DFT results

According to HSE06+D3, Br1 Cl3 Sn1 (Pmn21) (under 0.5 GPa) has a calculated band gap of 4.34 eV.